DFT results

Compound  Symmetry  Case  Functional  Remark  Result
W at the coincidence interface of Ir(111) with N-terminated wurtzite AlN(000-1)  -  most stable site, one solute atom per 0.77 nm², matched at 4:3 surface cells, rotated by 30°, AlN strained by 1% and 1%  r2SCAN  an idealized interface, with no sites tried inside the AlN  r_min(W–Ir) measured from the solute 2.62 angstrom; Bader charge of the W solute 1.38 e; magnetic moment of the W solute (Hirshfeld) 0.00 Bohr magnetons; Voronoi atomic volume of segregated W 13.9 Å³
monoclinic HfO2  P21/c  Nb on Hf's site next to interstitial H, charge 0, atom: Nb with 1 H at 1.70 Å and 7 O at 1.96 to 2.29 Å, part of the defect  r2SCAN ΔSCF  such values missed their lab check, which had only other elements  Nb 3d core-level shift with respect to Nb_Hf in the +1 charge state -1.28 eV; initial-state component of the Nb 3d XPS chemical shift, referenced to niobium substituting for hafnium in the +1 charge state -1.22 eV; final-state contribution to the Nb 3d core-level shift relative to Nb on the Hf site in charge state +1 -0.06 eV
amorphous ternary oxide containing gallium and zinc in a mole ratio of 1 to 2  -  O atom (of those within 4 Å) whose 1s level changes most at an O vacancy holding one H (charge -1; with two electrons trapped on metals)  LAK ΔSCF on r2SCAN geometries  not checked against measurements; a learned potential made the glass; some sites may ionize in a larger cell; some sites include a lasting rearrangement of the glass; most sites are probably less stable than at charge +1  1-standard-deviation spread of the O 1s XPS chemical shift over 23 sites 0.35 eV
O2Si  P41212  low cristobalite, (011)[100] shear, all other stress components relaxed  r2SCAN  past the first instability in r2SCAN  elastic strain energy per atom at a shear strain of 49% 377.7 meV atom⁻¹; elastic strain energy per atom at a shear strain of 50.7% 408.1 meV atom⁻¹; elastic strain energy per atom at a shear strain of 52.5% 442.6 meV atom⁻¹; elastic strain energy per atom at a shear strain of 56% 563.9 meV atom⁻¹